Simulation summary

According to PBEsol (partly with r2SCAN force constants) + T-matrix and Boltzmann transport, an Al<sub>i</sub> center in beta-Si<sub>3</sub>N<sub>4</sub> (defects of charge +3 at 1 × 10²⁰ cm⁻³, no scattering by free electrons or holes) (remark: the same calculation in r2SCAN missed its lab check on dopants that give free carriers; the defect's scattering is probably a little low; this method makes the pure crystal's conductivity far too high) has a κ<sub>L</sub> (⊥ c, 300 K) of 69.4 W m-1 K-1 and a lattice thermal conductivity along the c axis at 300 K of 142 W m-1 K-1.

At the HSE06 (partly with r2SCAN force constants) + T-matrix and Boltzmann transport level, a La<sub>C</sub> center in diamond (C) (q = +1, without phonon-carrier scattering) (remark: the same calculation in r2SCAN missed its lab check on dopants that give free carriers; from a small supercell, whose images affect the defect strongly) shows a phonon thermal conductivity at 300 K and a defect density of 1 × 10¹⁷ cm⁻³ of 2570 W m-1 K-1, a phonon thermal conductivity at 300 K and a defect density of 1 × 10¹⁸ cm⁻³ of 2300 W m-1 K-1, a phonon thermal conductivity at 300 K and a defect density of 1 × 10¹⁹ cm⁻³ of 1380 W m-1 K-1 and a κ<sub>latt</sub>(300 K) at a defect concentration of 1×10²⁰ cm⁻³ of 402 W m-1 K-1.

At the r2SCAN + T-matrix and Boltzmann transport level, a B<sub>As</sub> center in InAs (defects of charge -2 at 1 × 10²⁰ cm⁻³, no scattering by free electrons or holes) (remark: this method missed its lab check on dopants that give free carriers; the defect's scattering is probably a little low; the host's gap nearly or wholly closes in this functional) shows a lattice thermal conductivity κ<sub>L</sub> at 300 K including only the force-constant perturbation of the defect of 18.8 W m-1 K-1.

At the HSE06 (partly with r2SCAN force constants) + T-matrix and Boltzmann transport level, an As<sub>O</sub> center in α-Al<sub>2</sub>O<sub>3</sub> (R-3c) (defects of charge -1 at 1 × 10²⁰ cm⁻³, no scattering by free electrons or holes) (remark: the same calculation in r2SCAN missed its lab check on dopants that give free carriers; the defect's scattering is probably a little low) shows a κ<sub>L</sub> (⊥ c, 300 K) of 23.9 W m-1 K-1 and a lattice thermal conductivity along the c axis at 300 K of 24.4 W m-1 K-1.

At the HSE06 (partly with r2SCAN force constants) + T-matrix and Boltzmann transport level, a Cu<sub>Ga</sub> center in beta-Ga<sub>2</sub>O<sub>3</sub> (Ga(oct) site, charge state 0, spin S = 2/2, [defect] = 1 × 10²⁰ cm⁻³, directional average) (remark: the same calculation in r2SCAN missed its lab check; leaves out scattering by the defect's spin or reorientation) shows a κ<sub>lat</sub> at 300 K with the defects modeled as pure mass disorder of 16.2 W m-1 K-1 and a lattice thermal conductivity κ<sub>L</sub> at 300 K including only the force-constant perturbation of the defect of 15.9 W m-1 K-1.

At the HSE06 (partly with r2SCAN force constants) + T-matrix and Boltzmann transport level, a Na<sub>Si</sub> center in 4H-SiC (4H, Si(k) site, neutral charge state, 3 unpaired electrons, direction-averaged) (remark: the same calculation in r2SCAN missed its lab check; leaves out scattering by the defect's spin or reorientation; the change in the bonds probably reaches beyond the atoms calculated; from a small supercell, whose images affect the defect strongly) shows a phonon thermal conductivity at 300 K and a defect density of 1 × 10¹⁷ cm⁻³ of 469 W m-1 K-1, a phonon thermal conductivity at 300 K and a defect density of 1 × 10¹⁸ cm⁻³ of 447 W m-1 K-1, a phonon thermal conductivity at 300 K and a defect density of 1 × 10¹⁹ cm⁻³ of 352 W m-1 K-1 and a κ<sub>latt</sub>(300 K) at a defect concentration of 1×10²⁰ cm⁻³ of 184 W m-1 K-1.

At the HSE06 (partly with r2SCAN force constants) + T-matrix and Boltzmann transport level, a Fe<sub>In</sub> center in ZnInGaO<sub>4</sub> (R3m) (ordered structure, neutral defect, 5 unpaired electrons, defect concentration 1 × 10²⁰ cm⁻³, directionally averaged) (remark: the same calculation in r2SCAN missed its lab check; leaves out scattering by the defect's spin or reorientation; the real, disordered material conducts heat much less well) shows a LTC at 300 K with a 20 nm boundary MFP of 5.65 W m-1 K-1, a LTC at 300 K with a 100 nm boundary MFP of 10.1 W m-1 K-1 and a LTC at 300 K with a 1000 nm boundary MFP of 17.2 W m-1 K-1.

According to PBEsol (partly with r2SCAN force constants) + T-matrix and Boltzmann transport, C on Mg's site in MgO (Fm-3m) (charge -2, 2 unpaired electrons, C relaxed off the site, like an interstitial beside a vacancy, no free-carrier scattering) (remark: the same calculation in r2SCAN missed its lab check on dopants that give free carriers; the defect's scattering is probably a little low; leaves out scattering by the defect's spin or reorientation) has a phonon thermal conductivity at 300 K and a defect density of 1 × 10¹⁷ cm⁻³ of 54.2 W m-1 K-1, a phonon thermal conductivity at 300 K and a defect density of 1 × 10¹⁸ cm⁻³ of 53.7 W m-1 K-1, a phonon thermal conductivity at 300 K and a defect density of 1 × 10¹⁹ cm⁻³ of 49.6 W m-1 K-1, a κ<sub>latt</sub>(300 K) at a defect concentration of 1×10²⁰ cm⁻³ of 31.3 W m-1 K-1 and a k<sub>L</sub> (300 K, defect conc. 1e21 cm⁻³) of 11.0 W m-1 K-1.

According to PBEsol (partly with r2SCAN force constants) + T-matrix and Boltzmann transport, a W<sub>Al</sub> center in AlN (charge state +1, 2 unpaired electrons, free-carrier scattering neglected, defect concentration 1 × 10²⁰ cm⁻³, directionally averaged) (remark: the same calculation in r2SCAN missed its lab check on dopants that give free carriers; leaves out scattering by the defect's spin or reorientation) has a κ<sub>lat</sub> at 300 K with the defects modeled as pure mass disorder of 112 W m-1 K-1.

At the r2SCAN + T-matrix and Boltzmann transport level, a Cl<sub>As</sub> center in GaAs (q = +2, without phonon-carrier scattering) (remark: this method missed its lab check on dopants that give free carriers; the defect's scattering is probably a little low; rough, as a distortion around the defect is nearly unstable) shows a phonon thermal conductivity at 300 K and a defect density of 1 × 10¹⁷ cm⁻³ of 42.4 W m-1 K-1, a phonon thermal conductivity at 300 K and a defect density of 1 × 10¹⁸ cm⁻³ of 41.3 W m-1 K-1, a phonon thermal conductivity at 300 K and a defect density of 1 × 10¹⁹ cm⁻³ of 34.8 W m-1 K-1, a κ<sub>latt</sub>(300 K) at a defect concentration of 1×10²⁰ cm⁻³ of 19.4 W m-1 K-1 and a k<sub>L</sub> (300 K, defect conc. 1e21 cm⁻³) of 7.01 W m-1 K-1.

At the PBEsol (partly with r2SCAN force constants) + T-matrix and Boltzmann transport level, an In<sub>Be</sub> center in bromellite (BeO) (defects of charge -1 at 1×10²⁰ cm⁻³, no scattering by free electrons or holes, mean over crystal directions) (remark: the same calculation in r2SCAN missed its lab check on dopants that give free carriers; the defect's scattering is probably a little low; from a small supercell, whose images affect the defect strongly) shows a lattice thermal conductivity κ<sub>L</sub> at 300 K including only the force-constant perturbation of the defect of 139 W m-1 K-1.

At the r2SCAN + T-matrix and Boltzmann transport level, a Bi<sub>P</sub> center in InP (neutral point defects, number density 1·10²⁰ cm⁻³) (remark: this method missed its lab check) shows a LTC at 300 K with a 20 nm boundary MFP of 3.76 W m-1 K-1, a LTC at 300 K with a 100 nm boundary MFP of 7.87 W m-1 K-1 and a LTC at 300 K with a 1000 nm boundary MFP of 13.8 W m-1 K-1.